Calculated properties

Formula, Space group, Theory, Incompressibility [GPa]
TaMn2Cr3, Amm2, PET-OMat-S (machine-learned potential), 205